First-principles data

Zr<sub>2</sub>Al<sub>4</sub>C<sub>5</sub> in R-3m (structure optimized with r2SCAN) was studied in PBEsol + Boltzmann transport with a constant mean free path (remark: the same calculation in r2SCAN missed its lab check; so anisotropic that a polycrystal's value can lie far from the mean), where its 295 K Hall concentration (unsigned, from the mean Hall coefficient) equals 0.808 ×10²² cm⁻³ and its carrier Hall mobility normalised to a mean free path of 1 nm at 295 K equals 2.24 cm²/Vs.
Within LAK + Boltzmann transport with a constant mean free path, SrAg<sub>5</sub> in P6/mmm (structure optimized with r2SCAN) (remark: the same calculation in r2SCAN missed its lab check) is found to have a 295 K Hall concentration (unsigned, from the mean Hall coefficient) of 3.73 ×10²² cm⁻³ and a carrier Hall mobility normalised to a mean free path of 1 nm at 295 K of 1.46 cm²/Vs.
Zr<sub>2</sub>Au in I4/mmm (structure optimized with r2SCAN) was studied in r2SCAN with spin–orbit coupling + Boltzmann transport with a constant mean free path (remark: the same calculation in r2SCAN missed its lab check; the lattice has imaginary phonons at 295 K in one or more functionals), where its 295 K Hall concentration (unsigned, from the mean Hall coefficient) equals 1.58 ×10²² cm⁻³ and its carrier Hall mobility normalised to a mean free path of 1 nm at 295 K equals 1.94 cm²/Vs.
Ta<sub>5</sub>N<sub>6</sub> in P6<sub>3</sub>/mcm (structure optimized with r2SCAN) was studied in r2SCAN with spin–orbit coupling + Boltzmann transport with a constant mean free path (remark: the same calculation in r2SCAN missed its lab check), where its 295 K Hall concentration (unsigned, from the mean Hall coefficient) equals 1.38 ×10²² cm⁻³ and its carrier Hall mobility normalised to a mean free path of 1 nm at 295 K equals 2.38 cm²/Vs.
Within LAK + Boltzmann transport with a constant mean free path, MoPt<sub>2</sub> in Immm (crystal structure from r²SCAN, cell edges a, b, c in order of increasing length) (remark: the same calculation in r2SCAN missed its lab check; the lattice has imaginary phonons at 295 K in one or more functionals; so anisotropic that a polycrystal's value can lie far from the mean) is found to have a 295 K Hall concentration (unsigned, from the mean Hall coefficient) of 6.50 ×10²² cm⁻³ and a carrier Hall mobility normalised to a mean free path of 1 nm at 295 K of 1.14 cm²/Vs.
Within PBEsol + Boltzmann transport with a constant mean free path, Chevrel phase CdMo<sub>6</sub>Se<sub>8</sub> (structure optimized with r2SCAN) (remark: the same calculation in r2SCAN missed its lab check) is found to have a 295 K Hall concentration (unsigned, from the mean Hall coefficient) of 1.05 ×10²² cm⁻³ and a carrier Hall mobility normalised to a mean free path of 1 nm at 295 K of 1.43 cm²/Vs.
Pt<sub>3</sub>Al in Pm-3m (structure optimized with r2SCAN) was studied in PBEsol + Boltzmann transport with a constant mean free path (remark: the same calculation in r2SCAN missed its lab check; the lattice has imaginary phonons at 295 K in one or more functionals), where its 295 K Hall concentration (unsigned, from the mean Hall coefficient) equals 3.22 ×10²² cm⁻³ and its carrier Hall mobility normalised to a mean free path of 1 nm at 295 K equals 1.94 cm²/Vs.
Within HSE06 + Boltzmann transport with a constant mean free path, ScFeB<sub>4</sub> in Pbam (after r2SCAN structural relaxation, unit cell with c < a < b) (remark: the same calculation in r2SCAN missed its lab check) is found to have a 295 K Hall concentration (unsigned, from the mean Hall coefficient) of 0.537 ×10²² cm⁻³ and a carrier Hall mobility normalised to a mean free path of 1 nm at 295 K of 1.53 cm²/Vs.